At the r2SCAN+D3(BJ) level, a freestanding sheet of rhombohedral CaZnAsCl (No. 166) (2 layers) shows an electron effective mass of 0.11 electron masses. At the DFT-r2SCAN level, orthorhombic GaAl7Sb4As4 (No. 25) shows an electron effective mass of 0.15 electron masses. According to DFT-r2SCAN, monoclinic InGa5Al4P6Sb4 (No. 5) (remark: doubtful) has an electron effective mass of 0.22 electron masses. At the r2SCAN+D3(BJ) level, orthorhombic InGaTe5 (No. 36) shows an electron effective mass of 0.25 electron masses.